First-principles data

## an extra Cs atom in hydrogenated amorphous silicon carbonitride (SiCN:H) with 39% H, charge +1, mean over cells' lowest sites
r2SCAN results
remark: this method missed its lab check; the glass is a bond-switching model
d_min(Cs–X), X = any neighbouring atom: 2.78 Å